DFT results

Si(100)-p(2×2) (clean, buckled dimers), surface Si atom (bonded to 3 Si, and to C of the adsorbate; 0.4 Å below the adsorbate-free surface's top heavy atom; one of 4 alike) beside intact adsorbed hexafluorobutadiene, 0.85 nm⁻² coverage by r2SCAN on r2SCAN+rVV10 geometries → Bader effective charge of silicon in the ground state 0.51 e, Bader charge on Si in the core-hole state, including the charge of the hole -0.82 e, spread of initial-state Si 2p3/2 binding-energy shifts over like sites (maximum minus minimum) 0.24 eV